Calculated properties

CF3 adsorbed on Rh(211) | rev-vdW-DF2 | smallest bond length between C of the adsorbate and Rh of the surface: 2.02 Å | longest fluorine-carbon bond length in the adsorbate: 1.43 Å